Computed values

1. Ac2BeO4 (space group P21/c): r²SCAN net moment 0.00 μB/atom